Computed values

LDA run on CaY2Pd (space group P4/mmm) (remark: doubtful) finished: Fermi-surface average of v_F = 2.975 10⁵ m/s
r²SCAN+SOC run on BaPt₃ (space group R3̄m) (remark: doubtful) finished: Fermi-surface average of v_F = 4.978 10⁵ m/s